Crystal, Space group, System, Method, Remark, Result, measured
bare Ru(0001), -, "tricarbonyl(trimethylenemethane)ruthenium adsorbed on a full inhibitor layer of 3-hexyne (bound by hexyne → C6H9* + ½ H2; 3.2 per nm²), 1.57 nm² cell", transition-state theory on optB88-vdW//r²SCAN+rVV10, not checked against measurements; with estimated vibrations, log10 of the rate constant of molecular desorption in s⁻¹ (150 °C) 12.7, -
"In-Ga-Zn oxide (amorphous, 3:1:1 metal atomic ratio)", -, "O atom (bonded to 3 In and 1 Ga; 3.09 Å from the defect) at an O vacancy holding one H (charge +1; as H on metal; the missing O was bonded to 3 In; nearest metals In at 2.1 Å, In at 2.1 Å, In at 2.1 Å, Ga at 3.5 Å and In at 3.8 Å)", r2SCAN meta-GGA, "not checked against measurements; a learned potential made the glass; without the cell's charged background, about 0.2 eV higher per unit of positive charge; with the core hole its sign may differ", initial-state O 1s binding-energy shift (relative to its element's mean in the defect-free film) 0.52 eV; initial-state O 1s binding-energy shift (relative to the same atom without the defect) 0.22 eV, -
the gas-phase dissociative electron attachment e⁻ + NiCl2(PH3) → NiCl(PH3)⁻ + Cl, -, -, B2GP-PLYP-D3(BJ)//ωB97X-D3(BJ), not checked against measurements; the double hybrid and the other functionals disagree, thermochemical threshold energy at 0 K -0.36 eV, -
Cl–Si(100)(2×1) with one Si–Cl bond per dimer atom, -, "surface Cl atom (bonded to Al of the adsorbate; 2.8 Å above the adsorbate-free surface's top heavy atom) beside reacted AlEt3 (split into C4H10AlCl (with Cl from the slab, with no bond to the surface) and C2H5 (on Si)), at a coverage of 0.85/nm²", r²SCAN ΔSCF on r²SCAN+rVV10 geometries, "its lab check passed, but had no case like this; other products may be lower", "core-level Cl 2p3/2 binding energy (from the vacuum level of the adsorbate-free surface, calibrated to one measured line) 203.96 eV", -
decomposition of adsorbed SiH2N(C(CH3)(NCH3))(CH3) to adsorbed SiHN(C(CH3)(NCH3))(CH3) and adsorbed H over Ir(111), -, -, RPBE//rev-vdW-DF2, not checked against measurements, reaction energy (each species adsorbed separately) -1.09 eV, -
ZrN, Fm-3m, "free-standing 0.44 nm diameter [111] nanowire, 10 atoms per unit cell, composition Zr5N5, T = 300 K, transport along the wire axis", PBEsol on rescaled r²SCAN geometries, not checked against measurements, ballistic conductance (Fermi level shifted by -0.2 eV) 0.251 G₀; ballistic conductance (Fermi level shifted by -0.1 eV) 0.154 G₀; ballistic conductance (Fermi level shifted by +0.1 eV) 0.117 G₀; ballistic conductance (Fermi level shifted by +0.2 eV) 0.397 G₀, -
pair of neutral H and Ir atoms in vacuum, -, "lowest electronic state found, classical scattering, repulsive part of the potential, H projectile on a stationary Ir target, lab-frame energy", scalar-relativistic r²SCAN, not checked against measurements, nuclear stopping cross section (at 101 eV) 1.22 eV Å²; nuclear stopping cross section (at 302 eV) 1.85 eV Å²; nuclear stopping cross section (at 1005 eV) 2.41 eV Å²; nuclear stopping cross section (at 3016 eV) 2.67 eV Å², -
Al(465), Fm-3m, "non-reconstructed, misoriented from the (111) plane", RPBE on rescaled PBEsol geometries, not checked against measurements, work function 4.04 eV, "Al (fcc, Fm-3m): work function 4.08 eV"
sigma-5 (210)[001] symmetric tilt grain boundary in fcc Rh with Si impurity, -, Γ = 1/0.81 atoms/nm², DFT (PBEsol), only its sign in r2SCAN was checked against measurements, Rice-Wang change in the work of separation per solute atom (negative if embrittling) (solute at its most stable site on either fracture surface) -0.25 eV, -
gas-phase reaction MoCl5(NHMe) → MoCl5 + NHMe, -, -, a collision-limit estimate on CCSD(T)//PBE0-D3(BJ), not checked against measurements, log10 of an upper bound on the high-pressure rate constant in s⁻¹ (200 °C) 1.0; log10 of an upper bound on the high-pressure rate constant in s⁻¹ (300 °C) 4.1; log10 of an upper bound on the high-pressure rate constant in s⁻¹ (400 °C) 6.3, -
ALD surface step IrH* + H* → Ir* + H2* on the Al/Ir-terminated IrAl(110) slab, -, -, RPBE//rev-vdW-DF2, this method puts whole depositions too far uphill, reaction energy (each species adsorbed separately) 0.93 eV, -
amorphous SiO2 with 4.1 OH/nm², -, "reaction O-H* + MoO2Cl2 → O-MoO2Cl* + HCl at a full inhibitor layer of butyltrihydroxysilane (bound by Si(nBu)(OH)3 + H* → SiC4H11O2* + H2O; 2.8 per nm²), 1.45 nm² supercell", optB88-vdW//r²SCAN+rVV10, not checked against measurements; one patch of a glass that a learned potential made; the slab has a lower form, reaction energy (from the separated reactants to the adsorbed products) 0.10 eV, -
amorphous InGaZnO4 (cooled at 3 K/ps), -, "O atom (bonded to 1 In and 3 Zn; 3.50 Å from the defect) at interstitial H (charge +1; as a hydroxyl; nearest metals Zn at 2.4 Å, Zn at 2.4 Å, In at 2.5 Å, Ga at 2.6 Å and Ga at 2.9 Å)", r2SCAN meta-GGA, "not checked against measurements; a learned potential made the glass; includes a lasting rearrangement of the glass; without the cell's charged background, about 0.2 eV higher per unit of positive charge; with the core hole its sign may differ", initial-state O 1s binding-energy shift (relative to its element's mean in the defect-free film) -0.07 eV; initial-state O 1s binding-energy shift (relative to the same atom without the defect) 0.17 eV, -
bare Mo(110) surface, -, "surface Mo atom (bonded to 10 Mo, and to Al of the adsorbate; level with the adsorbate-free surface's top heavy atom; one of 2 alike) beside reacted AlCl3 (split into AlCl (on Mo) and 2 × Cl (on Mo)), at a coverage of 0.89/nm²", r²SCAN+rVV10, other products may be lower, shortest bond length Mo-Mo 2.63 Å; longest bond length Mo-Mo 3.23 Å; bond length Mo-Al (to the adsorbate) 2.57 Å, -
diffusion of the pair of substitutional Si and a vacancy on Ti sites along the Σ3 (111)[1-10] symmetric tilt grain boundary in rock-salt TiN, -, -, DFT (PBEsol), not checked against measurements, "migration barrier (along [1-10]) 3.76 eV; migration barrier (along [11-2]) 3.76 eV; migration barrier in the easiest direction minus the bulk's -0.21 eV; migration barrier in the easiest direction minus the bulk's, plus the segregation energy -0.14 eV", -
HfN, Fm-3m, "Pt diffusion via vacancies, substitutional on the Hf site, paired with V_Hf", RPBE on r²SCAN geometries, the same calculation in r2SCAN missed its lab check, activation energy of diffusion at a fixed vacancy concentration 2.67 eV, -
substitutional N on the O site in amorphous Ga-Zn-O (Ga:Zn = 1:1), -, "O site, original bond lengths 1.83 Å (Ga) and 1.97, 2.07, 2.31 Å (Zn)", HSE06 hybrid DFT, "a learned potential made the glass; not checked against measurements, and a related check on crystals missed; a single hole may be bound too weakly; one site in one model", transition level below conduction band (+1/0) 1.43 eV; transition level below conduction band (0/-1) 1.18 eV; transition level above valence band (+1/0) 1.42 eV; transition level above valence band (0/-1) 1.67 eV, -
"a rearranged form of bare monoclinic HfO2(001), after adsorbing 2.8 HF per nm²", -, 1.05 nm² cell, r²SCAN+rVV10, "a rebuilt layer, which a real surface needn't reach", number of broken back bonds in the cell 1, -
Pt2Si, I4/mmm, vacant Pt site, RPBE + transition-state theory with r²SCAN vibrations, the same calculation in r2SCAN missed its lab check on diffusion in compounds, log10 of the defect's own diffusion coefficient in cm²/s at 300 °C (along c) -14.9, -
"m-ZrO2 (001) slab in vacuum (P21/c, 6 cation layers)", -, 1 O replaced by NH on each surface per 27 Å² cell, one-shot HSE06 on r²SCAN+rVV10 orbitals and geometries, this method missed its lab check; sensitive to the arrangement of H; the k-mesh can miss a band edge, "ionisation energy (from the bulk band edge, mean of both faces) 7.38 eV", -
gas-phase reaction TaCl4(OMe) → TaHCl4 + HCHO, -, -, transition-state theory on CCSD(T)//PBE0-D3(BJ), not checked against measurements; the saddle lies below the separated products, log10 of the high-pressure rate constant in s⁻¹ (200 °C) -11.6; log10 of the high-pressure rate constant in s⁻¹ (300 °C) -7.2; log10 of the high-pressure rate constant in s⁻¹ (400 °C) -4.1, -
CF3CHF⁺ + H dissociation pathway of isolated CH2FCF3⁺, -, "parent molecule: 1,1,1,2-tetrafluoroethane", ωB97M-V//ωB97X-D3(BJ), not checked against measurements, dissociation energy at 0 K 1.93 eV, -
HI* dissociation to H* and I* on the Al-terminated Al3Ta(110) surface, -, -, rev-vdW-DF2, not checked against measurements, reaction energy (each species adsorbed separately) -1.38 eV, -
an adlayer of SiCl on Cu(111), -, 0.9 nm² cell, rev-vdW-DF2, -, work function (1.1 per nm²) 5.07 eV; mean Bader charge per adsorbate (1.1 per nm²) 0.23 e; work function (3.3 per nm²) 5.38 eV; mean Bader charge per adsorbate (3.3 per nm²) 0.07 e; work function (4.4 per nm²) 5.43 eV; mean Bader charge per adsorbate (4.4 per nm²) 0.04 e, -